First-principles data

Crystal, Space group, Functional, Result
orthorhombic Mg2MnCo5B2, "Pbam, No. 55", DFT (r2SCAN), net spin moment 0.00 Bohr magnetons per atom
monoclinic Ag2GaSn, "P21/m, No. 11", DFT (r2SCAN), hyperbolic window width 0.00 eV; average interband contribution to Im(ε) in the 800–2500 nm range 53
hexagonal Zr6PdAs2, "P-62m, No. 189", DFT (r2SCAN), Zr–Pd nearest-neighbor distance 2.68 Å; Zr–As nearest-neighbor distance 2.85 Å
cubic La12Ni6Ge, "Im-3, No. 204", DFT (r2SCAN), partial DOS of La 5d states at EF per eV and La atom 1.11; partial DOS of La 4f states at EF per eV and La atom 0.12; partial DOS of Ni 3d states at EF per eV and Ni atom 0.28; partial DOS of Ge 4s states at EF per eV and Ge atom 0.050; partial DOS of Ge 4p states at EF per eV and Ge atom 0.43
orthorhombic K2IrS2, "Immm, No. 71", DFT (r2SCAN), Ir–S nearest-neighbor distance 2.34 Å; K–S nearest-neighbor distance 3.27 Å
ZrGe2O6, P-31m, DFT (r2SCAN), CBM effective mass 1.10 m₀
tetragonal Ir2FeSi, "P4/mmm, No. 123", DFT (r2SCAN), plasma energy ħω_p 4.97 eV; RMS Fermi velocity 6.30 ×10⁵ m/s; ρλ 14.0 ×10⁻¹⁶ Ω m²; minimum plasma frequency 2.10 eV; maximum plasma energy ħω_p 5.91 eV; resistivity × MFP along the best axis 9.89 ×10⁻¹⁶ Ω m²
triclinic Y6IrBr10, "P-1, No. 2", r2SCAN+rVV10, CBM effective mass 8.50 m₀
rhombohedral BaMgPtAg, "R3m, No. 160", DFT (r2SCAN), rigidity modulus 23.3 GPa; elastic modulus 60.1 GPa; Poisson's ratio ν 0.29; calculated density 7.36 g/cm3; bulk modulus of elasticity 47.1 GPa; universal anisotropy index A^U 0.15
orthorhombic CsYCdF6, "Imma, No. 74", DFT (r2SCAN), hole eff. mass (a direction) 1.0 m₀; hole eff. mass (c direction) 15 m₀; mh* (∥ b) 24 m₀
monoclinic SrMgI4, "P2/m, No. 10", r2SCAN+rVV10, Mg–I nearest-neighbor distance 2.97 Å; Sr–I nearest-neighbor distance 3.24 Å
rhombohedral MnNpBr6, "R-3, No. 148", r2SCAN+U, Br quadrupolar coupling magnitude 142 MHz; Br NQR frequency ν_NQR (highest line) 72.9 MHz
tetragonal SrNiAuSn2, "P4/nmm, No. 129", DFT (r2SCAN), real part of the dielectric function at 633 nm -8.8; ε2 at 633 nm 15
La4GeBi2Se, P2/m, r2SCAN+rVV10, imaginary part of the interband dielectric function at 3 eV 11; imaginary part of the interband dielectric function at 5 eV 9.5
monoclinic Tl3Mn2CrTe6, "C2/m, No. 12", r2SCAN+rVV10, magnetization 0.39 T; spin polarization at the Fermi level 83 %
tetragonal BaPd4SnAs2, "P4/mmm, No. 123", hybrid DFT (HSE06), calculated band-gap energy 0.00 eV